Within rVV10, Se4WZr (space group P2/m) is found to have a mean distance between the tungsten site and the 6 closest atoms of 2.614 Å.
Within r²SCAN, AuSe4W (space group P2/m) is found to have a mean distance between the tungsten site and the 6 closest atoms of 2.532 Å.
Within r²SCAN+rVV10, S4SnW (space group P2/m) is found to have a mean distance between the tungsten site and the 6 closest atoms of 2.419 Å.
Within r²SCAN, Mg2O8SnWZn2 (space group C2/m) is found to have a mean distance between the tungsten site and the 6 closest atoms of 2.030 Å.